DFT (PBEsol) run on trigonal HfSi2C3 (P3m1) (remark: doubtful) finished: mean electron effective mass = 0.66 electron masses
DFT (PBE) run on MoReSe4, ultrathin sheet, uniaxially strained in-plane by +1.6%, normal to a shortest lattice vector, remaining dimensions unchanged finished: mean distance to the nearest neighbour = 2.527 Å, height between the outermost atoms = 3.552 Å, shortest distance from Mo to its first shell of neighbours = 2.538 Å, longest distance from Mo to its first shell of neighbours = 2.622 Å
DFT-LDA run on HfTiNb2C2N2 (P3m1) finished: density of states within about 0.2 eV of the Fermi level = 0.233 states/eV per atom
HSE06 hybrid DFT run on monoclinic Ge2SiN4 (Pm), under uniaxial strain of -1% in the [010] direction finished: computed smallest direct gap = 4.776 eV